PET-MAD-S 1.6 (machine-learned potential) run on Y3CuAl5 (P-62m, no. 189) finished: bulk modulus K = 72 GPa